First-principles data

[PBEsol+D3(BJ)] ordered Mg0.5Zn0.5S0.75Se0.25 [P3m1], ε_biax = +1.6% in the (0001) plane: calculated bandgap energy = 1.80 eV